| Crystal | Space group | Case | Theory | Remark | Result |
|---|---|---|---|---|---|
| rhombohedral TiSiC2 | R3m, #160 | -0.8% [11-20] uniaxial strain | DFT-PBEsol | - | harmonic mean of the directional hole effective masses 1.348 m0; total energy per atom referenced to zero strain 0.691 meV per atom; uniaxial stress (tension positive) -2.411 GPa |
| beta-Si3N4 | - | biaxially strained by +2% in the (0001) plane | DFT-PBEsol | doubtful | harmonic mean of the directional hole effective masses 1.171 m0; total energy per atom referenced to zero strain 13.91 meV per atom |
| rhombohedral Lu4Ti3O12 | R-3, #148 | - | DFT-PBE | - | harmonic mean of the directional hole effective masses 0.918 m0; Voigt–Reuss–Hill shear modulus 89.12 GPa; E_Hill 225.7 GPa; C11 340.4 GPa; C12 158.2 GPa |
| Y2ZnO4 | R3m | -1.5% biaxial strain in the (11-20) plane | DFT-PBE | doubtful | harmonic mean of the directional hole effective masses 2.148 m0 |
| tetragonal ordered Ge0.25Si0.75O2 | P-4, #81 | - | DFT-PBE | doubtful | harmonic mean of the directional hole effective masses 5.988 m0 |
| monoclinic Zn2SO | Cm, #8 | sheared by +3% between the [001] and [100] axes | GLLB-SC | doubtful | harmonic mean of the directional hole effective masses 0.631 m0 |
| monoclinic SnGeSSe | Pm, #6 | biaxially strained by -2% in the (001) plane | DFT-PBEsol | - | harmonic mean of the directional hole effective masses 0.364 m0 |
| monoclinic In2GaAl2P5 | Cm, #8 | biaxially strained by -1% in the (001) plane | DFT-PBE | - | harmonic mean of the directional hole effective masses 0.248 m0; total energy per atom referenced to zero strain 1.814 meV per atom; average in-plane stress (tensile positive) -1.278 GPa |
| PbCdSSe | R3m | +1.5% biaxial strain in the (0001) plane | r2SCAN+rVV10 | - | harmonic mean of the directional hole effective masses 0.548 m0; total energy per atom referenced to zero strain 3.320 meV per atom; average in-plane stress (tensile positive) 1.549 GPa |
| trigonal W2Mo2SeTe7 | P3m1, #156 | biaxially strained by -3% in the (0001) plane | optB88-vdW | - | harmonic mean of the directional hole effective masses 0.742 m0; total energy per atom referenced to zero strain 24.14 meV per atom; average in-plane stress (tensile positive) -5.101 GPa |
| orthorhombic HfWO5 | Pmc2_1, #26 | at the lattice parameters of TiWO5 | DFT-PBEsol | doubtful | harmonic mean of the directional hole effective masses 4.236 m0 |
| SiGe | P3m1 | +1% biaxial strain in the (10-10) plane | GFN1-xTB (tight binding) | doubtful: the gap is so narrow that the bands may be inverted | harmonic mean of the directional hole effective masses 0.146 m0 |